formula & symmetry & system & method & remark & result \\
\hline
dinickel silicide & Pnma & Mn substituting for Ni (Mn$_{\mathrm{Ni}}$), lowest of the nonequivalent sites, elemental-reference or zero-vacancy-energy bounds for the rich limits, equilibrium with other compounds disregarded & PBEsol on r²SCAN geometries & not checked against measurements & Mn impurity formation energy in the Ni-rich limit, referenced to bulk Mn 0.80 eV; Mn impurity formation energy in the Si-rich limit, referenced to bulk Mn -0.14 eV \\
titanium & P6$_3$/mmc & P bound to a monovacancy, vacancy creation plus P insertion beside 12 Ti, PH$_3$ dissociating to supply P and give off H$_2$ & PBEsol on rescaled r²SCAN geometries & not checked against measurements & solution energy without ZPE correction -2.07 eV; solution energy including r2SCAN zero-point energy -2.27 eV \\
titanium(IV) carbide & Fm$\bar{3}$m & Nb substituting for Ti (Nb$_{\mathrm{Ti}}$), chemical potentials bounded by the elemental phases or spontaneous vacancy formation, competing compounds not considered & RPBE on r²SCAN geometries & not checked against measurements & Nb impurity formation energy in the Ti-rich limit, referenced to bulk Nb -1.11 eV; Nb impurity formation energy in the C-rich limit, referenced to bulk Nb -1.61 eV \\
glassy SnO$_2$ & - & one Ar atom, most stable site in a single supercell, center 1.93 Å from the nearest unperturbed host atom, shortest guest–host distance d(Ar–O) = 2.56 Å & rev-vdW-DF2 on r²SCAN+rVV10 geometries & not checked against measurements; a learned potential made the glass & solution energy (relative to the free gas, negative if bound) 2.30 eV \\
a-SiOₓ, x = 1.75, with a single Ga interstitial & - & charge state +3, E$_F$ at midgap, averaged over the lowest-energy site of each cell & PBEsol on r²SCAN geometries & not checked against measurements; the glass is a bond-switching model & solution energy with bulk gallium as the reference state 6.52 eV; dissolution energy with respect to a free Ga atom 3.46 eV \\
tantalum(III) nitride & P$\bar{6}$2m & Os substituting for Ta (Os$_{\mathrm{Ta}}$), energetically preferred site among the inequivalent ones & r²SCAN & not checked against measurements; may not be converged with the cell's size & Os impurity formation energy, referenced to bulk Os and bulk Ta 4.14 eV \\
glassy HfAl$_2$O$_5$ & - & one triplet O2 molecule, most stable site in a single supercell, center 2.04 Å from the nearest unperturbed host atom, shortest guest–host distance d(O–O) = 2.21 Å & PBE0-D3(BJ) on r²SCAN+rVV10 geometries & not checked against measurements; a learned potential made the glass; bonds of the glass change; the search can miss sites where the gas takes an electron or reacts; the gas is partly an ion, which semilocal DFT favours; some of the gas's spin passes to the glass & solution energy (relative to the free gas, negative if bound) 1.98 eV \\
V2AlC & P63/mmc & N trapped at a vacancy of Al, N next to 2 Al and 2 V, including the vacancy's formation, N taken from N2 gas, removed Al referred to the pure element & RPBE on rescaled r²SCAN geometries & not checked against measurements & solution energy without ZPE correction 2.22 eV; solution energy including r2SCAN zero-point energy 2.23 eV \\
tantalum heminitride & P$\bar{3}$1m & one C atom captured by the N monovacancy, lowest-energy N site, C with 6 Ta neighbours, incl. vacancy formation energy, C from CH$_4$ with H$_2$ as by-product, μ(N) from elemental N & r²SCAN & not checked against measurements & solution energy without ZPE correction 2.10 eV; dissolution energy including zero-point vibrational energy 1.56 eV \\
dipalladium silicide & P$\bar{6}$2m & Sc substituting for Si (Sc$_{\mathrm{Si}}$), lowest of the nonequivalent sites, elemental-reference or zero-vacancy-energy bounds for the rich limits, equilibrium with other compounds disregarded & PBEsol on r²SCAN geometries & not checked against measurements & Sc impurity formation energy in the Pd-rich limit, referenced to bulk Sc -2.22 eV; Sc impurity formation energy in the Si-rich limit, referenced to bulk Sc 0.07 eV \\
titanium disilicide & Cmcm & Bi substituting for Ti (Bi$_{\mathrm{Ti}}$), chemical potentials bounded by the elemental phases or spontaneous vacancy formation, competing compounds not considered & optB86b-vdW on r²SCAN geometries & not checked against measurements & Bi impurity formation energy in the Ti-rich limit, referenced to bulk Bi 6.93 eV; Bi impurity formation energy in the Si-rich limit, referenced to bulk Bi 5.23 eV \\
cobalt disilicide & Fm$\bar{3}$m & Ir substituting for Co (Ir$_{\mathrm{Co}}$) & PBEsol on r²SCAN geometries & not checked against measurements & Ir impurity formation energy, referenced to bulk Ir and bulk Co 0.28 eV \\
CuAl2 & I4/mcm & Cd on Al's site & r²SCAN & not checked against measurements & Cd impurity formation energy, referenced to bulk Cd and bulk Al 0.78 eV \\
titanium diboride & P6/mmm & Bi substituting for B (Bi$_{\mathrm{B}}$) & optB86b-vdW on r²SCAN geometries & not checked against measurements; may not be converged with the cell's size & Bi impurity formation energy, referenced to bulk Bi and bulk B 11.96 eV \\
pentatitanium trisilicide & P6$_3$/mcm & Be in an interstitial position (Be$_{\mathrm{i}}$) & RPBE on r²SCAN geometries & not checked against measurements & E$_{sol}$(Be) vs. bulk Be 0.75 eV \\
Pt atom dissolved interstitially in amorphous Ru$_{70}$Ta$_{30}$ & - & initial guess: largest voids, structure relaxed, mean across sites & r²SCAN & not checked against measurements; a learned potential made the glass & solution energy with bulk platinum as the reference state -0.50 eV; solution energy at the saddle point of the lowest-barrier hop, relative to bulk Pt 1.42 eV \\
Mg atom dissolved interstitially in amorphous WO$_3$ & - & charge state +2, E$_F$ at midgap, averaged over the lowest-energy site of each cell & r²SCAN+rVV10 on r²SCAN geometries & not checked against measurements; a learned potential made the glass & solution energy with bulk magnesium as the reference state -6.77 eV; dissolution energy with respect to a free Mg atom -8.58 eV \\
Ta$_2$AlC & P6$_3$/mmc & F in an interstitial position (F$_{\mathrm{i}}$), lowest-energy site, F coordinated by 3 Al and 2 Ta, F from HF with H$_2$ as by-product & RPBE on rescaled r²SCAN geometries & not checked against measurements & solution energy without ZPE correction 0.96 eV; solution energy including r2SCAN zero-point energy 0.89 eV \\
excess Ti atom dissolved in methylated organosilicate (SiCOH), one –CH3 per Si & - & charge state +2, E$_F$ at midgap, averaged over the lowest-energy site of each cell & PBEsol on r²SCAN geometries & not checked against measurements; the glass is a bond-switching model & solution energy with bulk titanium as the reference state 3.06 eV; dissolution energy with respect to a free Ti atom -2.76 eV \\
Ti atom dissolved interstitially in amorphous AlN & - & charge state +3, E$_F$ at midgap, averaged over the lowest-energy site of each cell & DD-PBE0 on r²SCAN geometries & not checked against measurements; a learned potential made the glass; charge or spin leaves the guest in some cells & dissolution energy with respect to a free Ti atom -3.97 eV \\
tantalum disilicide & P6$_2$22 & Sn substituting for Ta (Sn$_{\mathrm{Ta}}$) & RPBE on r²SCAN geometries & not checked against measurements & Sn impurity formation energy, referenced to bulk Sn and bulk Ta 5.33 eV \\
ScAl & Pm$\bar{3}$m & Ti substituting for Sc (Ti$_{\mathrm{Sc}}$) & optB86b-vdW on r²SCAN geometries & not checked against measurements & Ti impurity formation energy, referenced to bulk Ti and bulk Sc 0.61 eV \\
borosilicate glass with four B to 15 Si (modelled as Si30B8O72) & - & one H2O molecule, at one cell's lowest site, centred 2.08 Å from the nearest atom of the undisturbed glass, closest contact O to B 1.71 Å & r²SCAN on r²SCAN+rVV10 geometries & not checked against measurements; the glass is a bond-switching model & solution energy (relative to the free gas, negative if bound) -0.39 eV \\
W & Pm-3n & Pd on W's site, the lowest of the inequivalent sites & r²SCAN & not checked against measurements & E$_{sol}$(Pd) vs. bulk Pd 0.65 eV \\